DFT results

(010) PtAg surface [#59], 7.1 Å film by PET-OMAD-S (machine-learned potential) → surface energy 1.29 J/m^2
(001) Ta₆WMo₅ surface [#71], 20.3 Å film by PET-OMAD-S (machine-learned potential) → surface energy 2.90 J/m^2
(101̄0) BaTlSb surface [#186], 12.6 Å film by DFT-r2SCAN → surface energy 0.68 J/m^2
(110) Y₄AgZn surface [#123], 7.5 Å film by DFT-HSE06 (remark: doubtful: it includes the strain energy of another functional's geometry) → surface energy 0.98 J/m^2
CsCrSe2 [R-3m], (11-20) surface, 9.6 Å film by r2SCAN+rVV10 (remark: doubtful: it includes the strain energy of another functional's geometry) → surface energy 0.54 J/m^2
ScIn2N3 [Immm], (010) surface, 4.6 Å film by r2SCAN+rVV10+SOC → surface energy 1.22 J/m^2
(112̄0) SrPdTe surface [#187], 4.6 Å film by DFT-PBEsol → surface energy 0.72 J/m^2
(112̄0) TaNiGa surface [#187], 8.2 Å film by optPBE-vdW (remark: doubtful: it includes the strain energy of another functional's geometry) → surface energy 2.07 J/m^2
(112̄0) Cr₂NbMoN₄ surface [#156], 7.0 Å film by DFT-PBEsol → surface energy 2.65 J/m^2
CaZn2Bi2 [P-3m1], (10-11) surface, 7.0 Å film by vdW-DF3-opt1 (remark: doubtful: it includes the strain energy of another functional's geometry) → surface energy 0.34 J/m^2
(001) NiTi surface [#62], 10.1 Å film by DFT (LDA) (remark: doubtful: it includes the strain energy of another functional's geometry) → surface energy 2.44 J/m^2
Nb2WMo8 [C2/m], (100) surface, 7.8 Å film by r2SCAN+SOC (remark: doubtful: it includes the strain energy of another functional's geometry) → surface energy 3.21 J/m^2
(110) Sc₃CoIn₂ surface [#123], 4.5 Å film by LDA+SOC (remark: doubtful: it includes the strain energy of another functional's geometry) → surface energy 1.32 J/m^2
(101̄0) Ti₃Co₂Cu₃ surface [#189], 11.2 Å film by SevenNet-l3i5 (machine-learned potential) → surface energy 2.31 J/m^2
Pt5Cu4 [I4/mmm], (100) surface, 12.1 Å film by MACE-MPA-0 (machine-learned potential) → surface energy 1.64 J/m^2
(100) In₂AlAs₂Sb surface [#119], 10.8 Å film by r2SCAN+SOC (remark: doubtful: it includes the strain energy of another functional's geometry) → surface energy 0.56 J/m^2